rock-salt vanadium monocarbide [Fm-3m, no. 225], -1% biaxial strain parallel to (001) by GGA-PBEsol => N(E) within ~0.2 eV of E_F 0.530 states/eV per atom, mean Fermi velocity ⟨v_F⟩ 4.908 10⁵ m/s, ΔE vs. the undeformed cell 4.592 meV atom⁻¹, average of the two in-plane principal stresses (tension taken as positive) -8.447 GPa
WMo3Se8 [Pmm2, no. 25] by PBE+D3(BJ) (remark: doubtful: the k-points may have missed a band edge, or a crossing of bands) => calculated band gap E_g 0.75 eV
Sr2TiZrO6 [P4/mmm, no. 123] by GGA-PBEsol (remark: doubtful) => m_e* 0.66 m₀
Al4GaN5 [R3m], +1.6% biaxial strain in the (0001) plane by PET-MAD-S 1.6 (machine-learned potential) => V/N 10.9 Å3/atom
Hf3Ti5N8 [P4mm, no. 99] by SevenNet-l3i5 (machine-learned potential) => K_0 250 GPa
GaAlAsSb [P3m1, no. 156], using the GaAlPSb cell parameters by GGA-PBEsol => mean NN distance 2.472 Å, mean distance d_avg of the 4 nearest atoms from the As site 2.461 Å
Zn5SSe3Te [Imm2] by r²SCAN (remark: doubtful) => m_h* (harmonic average over directions) 0.318 m₀
Co2CuPtAl4 [P1, no. 1], +1.6% axial strain in the [001] direction by LAK => N(E) within ~0.2 eV of E_F 0.620 states/eV per atom
K2CdHgCl6 [P4/mmm, no. 123], external pressure of 4.5 GPa by PET-MAD-S 1.6 (machine-learned potential) => V/N 25.8 Å3/atom
Fe6Co5Ni [Pmmm], +1.6% uniaxial strain along [010] by vdW-DF-cx => N(E) within ~0.4 eV of E_F 0.893 states/eV per atom, spin polarization near E_F -64.26 %, largest on-site spin moment 2.800 μB
Pt4Pd2GeSi2 [Immm, no. 71], +3% uniaxial deformation along [010], cell otherwise fixed by r²SCAN => N(E) within ~0.2 eV of E_F 0.326 states/eV per atom, ΔE vs. the undeformed cell 11.60 meV atom⁻¹, σ (uniaxial, tension positive) 7.546 GPa
W4Se5Te3 [P3m1, no. 156], +0.75% biaxial strain parallel to (0001) by PBE+D3(BJ) => ΔE vs. the undeformed cell 1.443 meV atom⁻¹, average of the two in-plane principal stresses (tension taken as positive) 1.470 GPa
hexagonal Ni2In [P63/mmc, no. 194], external pressure of 10 GPa by PBEsol+SOC => calculated band gap E_g 0.00 eV
VCoSi [Pnma, no. 62], -1% biaxial strain parallel to (100) by RPBE => calculated band gap E_g 0.00 eV
NbMo2N3 [P-6m2] by r²SCAN => N(E) within ~0.4 eV of E_F 0.422 states/eV per atom
PdPtAsI, sheet, +1% biaxial strain in its plane by SCAN => N(E) within ~0.2 eV of E_F 0.323 states/eV per atom